Crystal  System  Method  Remark  Vertical defect level above the valence band edge of amorphous InGa₃Zn₂O₈, charge state +1 to 0 [eV]  Energy gained by relaxing the defect in charge state 0 from the geometry of charge state +1 [eV]  Vertical defect level above the valence band edge of amorphous InGa₃Zn₂O₈, charge state 0 to +1 [eV]  Energy gained by relaxing the defect in charge state +1 from the geometry of charge state 0 [eV]  ΔQ (+1/0) [amu^½ Å]
O vacancy near the amorphous Al₂O₃/amorphous InGa₃Zn₂O₈ interface  interface 1, depth 5.0 Å into a-InGa₃Zn₂O₈, CN(Ga) = 2, CN(Zn) = 2  HSE06  one site in one model; a metastable level; the glass itself may hold the carrier; includes a wider rearrangement of the stack; this method missed its lab check; includes rebonding  3.18  1.12  0.67  1.39  6.5